Computed values

TiAs in P63/mmc, +4.5% uniaxial strain along [11-20] by DFT (r2SCAN) -> electrical resistivity at 300 K 43 μΩ·cm
LuSi in Cmcm by DFT (PBEsol) -> electrical resistivity at 300 K 19 μΩ·cm; vs measured: resistivity 77 μΩ cm (298 K)
ordered Ga0.5In0.5As in R-3m by DFT (PBEsol) -> electrical resistivity at 300 K 30 μΩ·cm
Ta4GeSi in I422 by DFT (PBEsol) -> electrical resistivity at 300 K 45 μΩ·cm
SrInZn2Ga in Imm2 by DFT (r2SCAN) -> electrical resistivity at 300 K 15 μΩ·cm
TiVW2 in Cmmm by DFT (r2SCAN) -> electrical resistivity at 300 K 18 μΩ·cm
Ta2Zr2VN5 in P-6m2 by DFT (r2SCAN) -> electrical resistivity at 300 K 48 μΩ·cm
AuRhSn2 in P-3m1 by DFT (r2SCAN) -> electrical resistivity at 300 K 12 μΩ·cm
N4TiV2W in P3m1, in the TiTa2WN4 lattice by DFT (r2SCAN) (remark: doubtful) -> electrical resistivity at 300 K 70 μΩ·cm
Zr3TiN2 in Amm2 by DFT (PBEsol) -> electrical resistivity at 300 K 28 μΩ·cm
TiTaRe2 in Pmmm by DFT (PBEsol) -> electrical resistivity at 300 K 6 μΩ·cm
C3NbTa2 in P4/nmm by DFT (PBEsol) -> electrical resistivity at 300 K 17 μΩ·cm
Al2AuPt3Y2 in P3m1, in the Y2Pt3NiAl2 lattice by DFT (PBEsol) -> electrical resistivity at 300 K 18 μΩ·cm
MoNi3Ru3Ti in P4mm by DFT (r2SCAN) -> electrical resistivity at 300 K 24 μΩ·cm
NiRh2 in I4/mmm by DFT (r2SCAN) -> electrical resistivity at 300 K 8 μΩ·cm
Al3Ca2 in Fdd2 by DFT (PBEsol) -> electrical resistivity at 300 K 53 μΩ·cm
Ti5W4 in P-3m1, in the V5W4 lattice by DFT (PBEsol) -> electrical resistivity at 300 K 51 μΩ·cm
Cu2Ru in I4/mmm by DFT (PBEsol) -> electrical resistivity at 300 K 16 μΩ·cm
CuO in P42/mmc by DFT (PBEsol) -> electrical resistivity at 300 K 33 μΩ·cm
LiCuZn2 in Immm by DFT (PBEsol) -> electrical resistivity at 300 K 4 μΩ·cm
AgAl7 in Pmmm by DFT (PBEsol) -> electrical resistivity at 300 K 5 μΩ·cm
Al2Cu in C2/m by DFT (r2SCAN) -> electrical resistivity at 300 K 6 μΩ·cm; vs measured: Al2Cu (θ, body-centred tetragonal, I4/mcm): resistivity 7 μΩ cm (293 K)
AgAu2Zn in P4/mmm by DFT (r2SCAN) -> electrical resistivity at 300 K 5 μΩ·cm
Ir, -1.6% biaxial strain parallel to (111) by DFT (PBEsol) -> electrical resistivity at 300 K 4 μΩ·cm; vs measured: unstrained Ir (cubic, Fm-3m): resistivity 4.7 μΩ cm (273 K)